Simulation summary

Within PW91, YPbPS (space group P4/mmm) (-1.5% biaxial strain in the (001) plane) is found to have a volume of 23.9 Å3/atom. InGa₂Al₃P₆ (space group Pm, no. 6) ((010) biaxial strain, ε = +0.5%) was studied in PBEsol, where its maximum first-shell Ga–neighbour separation r_max equals 2.385 Å and its strain perpendicular to the (010) plane equals -0.303 %.